| crystal | symmetry | theory | ΔH_mix relative to ZrS₂I₂ (P1̄) and ZrO₂I₂ (P1̄) [meV atom⁻¹] |
|---|---|---|---|
| Zr2SO3I4 | P1 | HSE06+D3 | -34.51 |